Computed values

Wulff shape of tetragonal (P42/nmc) HfO2, indexed on the primitive cell, bare, built from the faces (001), (100), (101), (110), (112); r2SCAN+rVV10 (remark: not checked against measurements); area percentage of (110) facets 8 %; area percentage of (100) facets 9 %